Simulation summary

Q: What does r²SCAN+rVV10 give for a short-circuited V(001)/BaTiO3(001)/V(001) capacitor with a tetragonal P4mm film (17 cation planes thick, ending in BaO, bcc V strained to fit the film, started as one domain, polarity named as it started) (remark: not checked against measurements)?
A: The average out-of-plane polar cation–anion displacement in the bulk is 0.14 Å.

Task: estimate the r²SCAN+rVV10 result for tetragonal (P4mm) KNbO3(001) sandwiched between NbO2-terminated SrNbO3(001) electrodes under short-circuit conditions (17 cation planes thick, ending in KO, cubic perovskite SrNbO3 strained to fit the film, started as one domain, polarity named as it started) (remark: not checked against measurements).
Answer: average out-of-plane polar cation–anion displacement in the bulk 0.14 Å

Q: What does r²SCAN+rVV10 give for a short-circuited IrO2(100)/Hf0.5Zr0.5O2(001)/IrO2(100) capacitor with a polar Pca2_1 film and O-terminated electrodes (8 cation planes thick, ordered alloy, rutile IrO2 strained to fit the film, abrupt single-domain model, polarization counted from cubic fluorite, with 1/2 O removed and 1/2 F added for each outermost cation at its top interface, polarized toward the top interface) (remark: not checked against measurements; the film became distorted at an interface)?
A: The average out-of-plane polar cation–anion displacement in the bulk is 0.29 Å.